Simulation summary

DFT-LDA gives tetragonal LiYO2 a theoretical minimum direct band gap of 4.372 eV.